First-principles data

Ba2CaSe3 (space group No. 164)
functional: DFT-PBEsol
electron effective mass m*: 0.39 m0

GaAlB2N4 (space group No. 38)
functional: DFT-PBEsol
electron effective mass m*: 0.50 m0

Ba2SrB2O6 (space group No. 166)
functional: DFT-PBEsol
electron effective mass m*: 0.52 m0

AgIn2AlF6 (space group No. 225)
functional: DFT-PBEsol
electron effective mass m*: 0.51 m0

NaBeSb (space group No. 129)
functional: hybrid DFT (HSE06)
electron effective mass m*: 0.32 m0

In2GaP3 (space group No. 36)
functional: DFT-PBEsol
electron effective mass m*: 0.07 m0

Li4Br2IClF4 (space group No. 38)
functional: hybrid DFT (HSE06)
electron effective mass m*: 1.99 m0

MgHgS2 (space group No. 166)
functional: SG4
electron effective mass m*: 0.27 m0

K5AuO2Te (space group No. 123)
functional: HSE03+SOC
electron effective mass m*: 0.88 m0

In2ZnZrN4 (space group No. 6)
functional: HISS
electron effective mass m*: 0.26 m0

YGa4N5 (space group No. 87)
functional: DFT-PBEsol
electron effective mass m*: 0.26 m0

Ca3BiBrCl2 (space group No. 123)
functional: r²SCAN+D4
electron effective mass m*: 0.41 m0

Ag2HgZrS2TeSe (space group No. 1)
functional: DFT (r2SCAN)
remark: doubtful
electron effective mass m*: 0.45 m0

La2Y2TeSe3At4 (space group No. 8)
functional: r²SCAN+D3(BJ)
remark: doubtful
electron effective mass m*: 1.84 m0

RbAsTe2 (space group No. 160)
functional: DFT (r2SCAN)
electron effective mass m*: 0.13 m0

Au2ZnSiSe4 (space group I-4)
functional: HLE16
electron effective mass m*: 0.12 m0

Y4Cu4O4SSe3 (space group No. 99)
functional: optB86b-vdW
electron effective mass m*: 0.27 m0

BiScF6 (space group No. 148)
functional: DFT-PBEsol
remark: doubtful
electron effective mass m*: 1.02 m0

Ra3SrO4 (space group No. 65)
functional: DFT-PBEsol
electron effective mass m*: 0.51 m0

CaTl2SiSe4 (space group I-42m)
functional: DFT (r2SCAN)
electron effective mass m*: 0.46 m0

CdGaSbSe (space group R3m)
functional: TASK
electron effective mass m*: 0.08 m0

Li4BaSb2 (space group No. 166)
functional: TASK
electron effective mass m*: 0.42 m0

NaBeAs (space group P4/nmm)
functional: DFT-PBEsol
remark: doubtful
electron effective mass m*: 0.34 m0

Al2PNbO8 (space group Cmmm)
functional: r²SCAN+D3(BJ)
electron effective mass m*: 1.07 m0